Computed values

Formula, Space group, Case, Method, Remark, Overall reaction energy per atom removed [eV]
MgF2 bulk phase, P42/mnm, "etch reaction MgF2(s) + H(Me2amd)(g) → MgF(Me2amd)(g) + HF(g) (Me2amd = N,N'-dimethylacetamidinate)", ωB97M-V//r2SCAN+rVV10, only r2SCAN+rVV10 has a lab check's verdict, 4.13
CdF2(111), -, "reaction Cd* + 2 F* + 2 pyridine(g) → Cd vacancy + CdF2(py)2(g) (py = pyridine) at a top Cd atom (originally bonded to 7 F), 1.50 nm² cell", r2SCAN+rVV10, not checked against measurements, 2.87
bulk CuCl, F-43m, etch reaction CuCl(s) + TMEDA(g) → CuCl(TMEDA)(g) (TMEDA = tetramethylethylenediamine), HSE06-D3(BJ)//r2SCAN+rVV10, only r2SCAN+rVV10 has a lab check's verdict, 0.51
SnF4 bulk phase, I4/mmm, etch reaction SnF4(s) + 4 CH3SH(g) → Sn(SCH3)4(g) + 4 HF(g), rev-vdW-DF2//r2SCAN+rVV10, only r2SCAN+rVV10 has a lab check's verdict, 0.74